First-principles data

We ran r²SCAN on orthorhombic ordered TiSi0.5Ge0.5 (#51) ((010)-plane biaxial strain: -1%) and found that its average volume per atom is 17 Å³ per atom.

When monoclinic Ge11C (#8) is calculated with r²SCAN, the average distance from the C site to its 4 nearest neighbors is 2.147 Å.

When tetragonal ordered Zr0.5Hf0.5O2 (#119) (under biaxial strain of +3% in the (001) plane, other dimensions fixed) is calculated with GW (G₀W₀@PBE), the computed smallest valence-to-conduction band gap at the same k-point is 5.802 eV.

When H2TiTeO6 (R-3) is calculated with MACE-MPA-0 (machine-learned potential), the formation energy per atom is -1.5 eV per atom.